DFT results

Q: What does DFT-r2SCAN give for TaIrGe (space group F-43m)?
A: The electron effective mass m* is 0.28 mₑ.

Q: What does r2SCAN+SOC give for Cs3RbAu2P2 (space group Pm)?
A: The directionally averaged hole effective mass (harmonic mean) is 0.994 mₑ.